Task: estimate the r²SCAN+U result for MnIn2F8 (space group C2/m) (at 300 K).
Answer: cubic-to-harmonic force ratio in percent at classical thermal displacements 20, percentage contribution of four-phonon processes to the scattering of heat-carrying phonons 20 and Wigner coherence term as a percentage of total κL 20

Task: estimate the r²SCAN+U result for CaFe3O(PO4)3 (space group P21/m) (temperature: 300 K).
Answer: cubic-to-harmonic force ratio in percent at classical thermal displacements 14, percentage contribution of four-phonon processes to the scattering of heat-carrying phonons 20 and Wigner coherence term as a percentage of total κL 21

Task: estimate the r²SCAN+rVV10 result for ZnInGaSe3S (space group P1) (at 600 K).
Answer: cubic-to-harmonic force ratio in percent at classical thermal displacements 27, percentage contribution of four-phonon processes to the scattering of heat-carrying phonons 16 and Wigner coherence term as a percentage of total κL 3

Task: estimate the r²SCAN result for TiPN3 (space group Amm2) (temperature: 300 K).
Answer: cubic-to-harmonic force ratio in percent at classical thermal displacements 12, percentage contribution of four-phonon processes to the scattering of heat-carrying phonons 12 and Wigner coherence term as a percentage of total κL 2

Q: What does r²SCAN+rVV10 give for ScInTe3 (space group Cmc21) (temperature: 300 K)?
A: The cubic-to-harmonic force ratio in percent at classical thermal displacements is 21, the percentage contribution of four-phonon processes to the scattering of heat-carrying phonons is 12 and the Wigner coherence term as a percentage of total κL is 2.

Task: estimate the r²SCAN result for ordered Hf0.25Zr0.75O2 (space group P-1) (temperature: 600 K).
Answer: cubic-to-harmonic force ratio in percent at classical thermal displacements 17, percentage contribution of four-phonon processes to the scattering of heat-carrying phonons 7 and Wigner coherence term as a percentage of total κL 19

Q: What does r²SCAN+rVV10 give for Ba2CrS3 (space group Pnma) (temperature: 300 K)?
A: The cubic-to-harmonic force ratio in percent at classical thermal displacements is 23, the percentage contribution of four-phonon processes to the scattering of heat-carrying phonons is 7 and the Wigner coherence term as a percentage of total κL is 8.

Task: estimate the r²SCAN+rVV10 result for ZnGeSe2 (space group P3m1) (temperature: 300 K).
Answer: cubic-to-harmonic force ratio in percent at classical thermal displacements 21, percentage contribution of four-phonon processes to the scattering of heat-carrying phonons 7 and Wigner coherence term as a percentage of total κL 3